crystal  symmetry  system  functional  remark  result
Pt4In  Imma, No. 74  -  HSE  -  theoretical E_gap 0.00 eV
RbGeSbBr6  P312, No. 149  neutral Rb_i, simulation box of 27 atoms  HSE  -  total magnetization of the cell 1 μ_B
Cs2SnCl3Br  I4mm, No. 107  -  r2SCAN+SOC  -  hole effective mass (harmonic mean over directions) 0.235 m0
Ir3Co  -  thin (100)-oriented layer, roughly 8 Å in thickness, outermost Co sites occupied by Rh  GGA-PBEsol  -  mean nearest-neighbour (NN) spacing 2.589 angstrom; thickness d from the bottommost to the topmost atom 5.655 angstrom; substituent–host NN distance in the slab 2.630 angstrom
ε-InSe  P-6m2  Au substituting for Se (site 1 of 2), 1 in 16  r2SCAN+rVV10  doubtful: the moment doesn't fit the electron count, so bands are partly filled on this k-mesh  total magnetization of the cell 0.778 μ_B; maximum site-projected spin moment 0.087 μ_B
InGaSeTe  R3m, No. 160  neutral V_Ga (next to 1 In and 3 Se), simulation box of 32 atoms  HSE06+D3(BJ)  -  theoretical maximum bandgap in the neighbourhood of the Fermi energy 0.362 eV
YGa4  Imma, No. 74  (100) surface plane, film thickness 6.6 Å  r²SCAN  -  work function φ 3.87 eV
Mg2PdSn2  I41/amd, No. 141  (001) surface plane, film thickness 9.8 Å  MACE-MPA-0 (machine-learned potential)  -  surface energy 0.61 J m⁻²